## AgIn2SbTe2 (space group Cmc2_1, orthorhombic), Sb_Te defect
r²SCAN+rVV10 with HSE06 band edges results
(1-/0) defect level above the top of the valence band: 0.07 eV
(1-/0) defect level below the bottom of the conduction band: 0.40 eV

## Zn0.5Fe0.5V2O4 (space group I4_1/a, tetragonal), random-alloy phase
r²SCAN+U results
V/N: 10.8 Å^3/atom

## (H3O)Al(H5O2)F5·2H2O (space group Pc, monoclinic), (010) slab, outermost layer half a plane of H4F2, subsurface 2 H
r²SCAN+rVV10 results
specific surface energy: 0.42 J/m2

## Cs3Pr2PmS6 (space group C2/m, monoclinic), V_S defect, site 4i at 0.23 0 0.69, in the growth that favours it most
r²SCAN+rVV10 with HSE06 band edges results
remark: further charges may be stable
formation energy in the +2 charge state with the Fermi level at the valence band maximum: -3.54 eV
formation energy in the +1 charge state with the Fermi level at the valence band maximum: -1.57 eV

## Sr5Ag2Zn (space group I4/mcm), (001) surface, ending in half a plane of Zn over 2 Sr
r2SCAN results
outward displacement of the outermost Zn atoms relative to the slab centre: -0.79 Å

## inverse perovskite Sc3InC, neutral V_In defect, In-rich
r2SCAN results
E_f: 4.30 eV

## Pu2Pt2In (space group P4/mbm, tetragonal), (201) slab, outermost layer Pt, subsurface Pu
r2SCAN results
specific surface energy: 1.04 J/m2

## Ca13Rh2 (space group P-1, triclinic), (111) slab, outermost layer Ca, subsurface Ca, Ca, Ca, Ca, Ca and Rh
r2SCAN results
average surface stress (f_xx + f_yy)/2 (positive in tension): 0.1 N/m

## In4AsP3 (space group Amm2), self-trapped hole
r²SCAN+rVV10 results
remark: no self-trapped carrier was found
self-trapping energy E_ST: 0.00 eV

## rutile germania, migration of the phosphorus interstitial, net charge +5
HSE06 results
remark: r2SCAN's barrier changed by +0.40 eV from the smaller supercell to the larger, so it may not be converged in the cell's size
migration energy along [0 0 1]: 1.67 eV

## AlPSe (space group C2/m, monoclinic)
r²SCAN+rVV10 results
hull distance: 131 meV atom⁻¹
cohesive energy per atom: 3.92 eV per atom
ρ: 3.19 g/cc

## Nb2O2(SO4)3 (space group Pna21), Ti on Nb's site, site 4a at 0.12 0.62 0.05
r²SCAN with HSE06 band edges results
(1+/2+) defect level above the top of the valence band: 1.41 eV
(1+/2+) defect level below the bottom of the conduction band: 3.34 eV
(0/1+) defect level above the top of the valence band: 1.42 eV
(0/1+) defect level below the bottom of the conduction band: 3.32 eV
(1-/0) defect level above the top of the valence band: 1.55 eV
(1-/0) defect level below the bottom of the conduction band: 3.19 eV

## baddeleyite-type hafnia, V_O–In_Hf
HSE06 results
(3-/2-) defect level above the top of the valence band: 5.66 eV
(3-/2-) defect level below the bottom of the conduction band: 0.02 eV

## NiSnF6 (space group R-3, rhombohedral), (10-14) slab, outermost layer half a plane of F, subsurface half a plane of F and NiSnF2, from the bulk band edges
r²SCAN+U results
conduction band minimum below the vacuum level: 5.47 eV

## zinc-blende gallium phosphide, migration of the chromium interstitial, singly positive, unpaired electrons: 5
r2SCAN results
activation energy for 3D migration: 0.74 eV

## Ag2Al2TeSe3 (space group C2, monoclinic), (110) slab, outermost layer Ag, subsurface Se and, on the other side, outermost layer Se, subsurface Al
r²SCAN+rVV10 results
mean specific surface energy: 0.53 J/m2
average of the principal surface stresses (mean of both faces, tension positive): -0.1 N/m